DFT results

Calculations on V_O–F complex near the a-HfO2/a-InGaZnO4 interface (1.9 Å deep in a-HfO2, measured from interface 1) with hybrid DFT (HSE06) (remark: one site in one model; includes a wider rearrangement of the stack; a lower structure may be missing; not checked against measurements) yield a binding energy (positive if bound) relative to interstitial F 5.5 Å into the amorphous HfO2, Fermi level at the VBM of amorphous InGaZnO4 of -3.07 eV, an E_bind (> 0 if bound) relative to interstitial F 5.5 Å into amorphous HfO2, EF at mid-gap (a-InGaZnO4) of -0.45 eV and a binding energy of F relative to interstitial F at 5.5 Å into the amorphous HfO2, positive for bound, EF at the a-InGaZnO4 CBM of 0.65 eV.